Simulation summary

- molybdenum triboride (MoB3) (R-3m, #166): r²SCAN+D3(BJ) density of electronic states g(E) within roughly 0.4 eV on either side of the Fermi level 0.110 states/eV per atom
- Pt6ZnSb (Fm-3m, #225), neutral zinc vacancy (V_Zn), 32-atom supercell: r²SCAN+rVV10 density of electronic states g(E) within roughly 0.4 eV on either side of the Fermi level 0.575 states/eV per atom
- Zr3Co8In (P3m1, #156), substitutional palladium impurity at the cobalt site (Pd_Co) (site 2 of 4), 1 of 24 replaced: HSE06 density of electronic states g(E) within roughly 0.4 eV on either side of the Fermi level 0.386 states/eV per atom, spin polarization near the Fermi level 2.27 %, total spin magnetic moment of the cell 35.96 Bohr magnetons, largest on-site spin moment 2.057 Bohr magnetons
- B20 nickel monosilicide (P213, #198), substitutional lithium impurity at the nickel site (Li_Ni), 1 of 16 replaced: PBEsol density of electronic states g(E) within roughly 0.4 eV on either side of the Fermi level 0.378 states/eV per atom
- Hf3NbS8 (P-3m1, #164), substitutional phosphorus impurity at the sulfur site (P_S) (site 3 of 4), 1 of 24 replaced: rVV10 density of electronic states g(E) within roughly 0.4 eV on either side of the Fermi level 0.338 states/eV per atom
- ordered Mg3In0.5Al0.5 (P4/mmm, #123), substitutional silver impurity at the magnesium site (Ag_Mg) (next to 2 Al, 2 In and 8 Mg), 16.7% Ag-doped: WC density of electronic states g(E) within roughly 0.4 eV on either side of the Fermi level 0.390 states/eV per atom
- Heusler ScNi2Al, substitutional zinc impurity at the nickel site (Zn_Ni), 1 of 16 replaced: HSE06 density of electronic states g(E) within roughly 0.4 eV on either side of the Fermi level 0.421 states/eV per atom
- RhCo2NiAl4 (R-3m, #166): vdW-DF2 density of electronic states g(E) within roughly 0.4 eV on either side of the Fermi level 0.490 states/eV per atom, spin polarization near the Fermi level 6.09 %, largest on-site spin moment 0.478 Bohr magnetons
- 6R-TaS2 (R3m), Fe substituting for Ta (site 1 of 2), 1 in 8: rVV10 density of electronic states g(E) within roughly 0.4 eV on either side of the Fermi level 0.463 states/eV per atom
- Nb3GaC2 (P63/mmc, #194), substitutional lead impurity at the gallium site (Pb_Ga), 1 of 8 replaced: r2SCAN density of electronic states g(E) within roughly 0.4 eV on either side of the Fermi level 0.311 states/eV per atom
- Mg7Zn2Al2 (C2/m, #12): r²SCAN-L density of electronic states g(E) within roughly 0.4 eV on either side of the Fermi level 0.376 states/eV per atom
- Ta2CrRu (Fm-3m, #225), substitutional copper impurity at the ruthenium site (Cu_Ru), 1 of 8 replaced: r²SCAN+rVV10 density of electronic states g(E) within roughly 0.4 eV on either side of the Fermi level 0.379 states/eV per atom